DFT results

## Ge4Se3S in R3m, No. 160
r2SCAN+rVV10 results
V/N: 22.4 Å^3/atom